Calculated properties

With phonons at Γ and the response to a field (r2SCAN+rVV10), we obtain for PtRb₂Te₂ [No. 71] (temperature: 300, bands: hse06, carriers: holes, doping: 19) a total (electronic + ionic) dielectric constant passed to AMSET of 8.9 and a ħω_po of 12 meV. With r2SCAN, we obtain for CdNaP [No. 194] a heat of formation of -0.4 eV/atom. With r2SCAN+rVV10, at 0 K, by one route, we obtain for Hg₂PbBr₃Cl₃ [No. 146] a Ps of 24.7 μC/cm². With r2SCAN+rVV10, we obtain for RbIBrCl [No. 62] a density ρ of 4.00 g/cm³, a decomposition energy (negative if stable) of -9 meV per atom and a cohesive energy per atom of 2.48 eV/atom. Calculations on Pb2(BO3)I [P321] with G0W0 with spin-orbit coupling yield a calculated band gap of 4.2 eV. Calculations on CdBaOTe [No. 36] (gap: own, wavelength: 589, thickness: 500) with r2SCAN with independent particles and r2SCAN's gap yield a high-frequency dielectric constant ε∞ in the independent-particle approximation of 5.55. Calculations on Zr₂NaN₃ [No. 12] with PBEsol yield a density ρ of 5.62 g/cm³. Calculations on KTaO3 [Pm-3m] with r2SCAN yield a density ρ of 7.01 g/cm³, a decomposition energy (negative if stable) of -92 meV per atom and a cohesive energy per atom of 6.39 eV/atom. In experiments on it, the density is 7.015 g/cm³ (cubic, single crystal).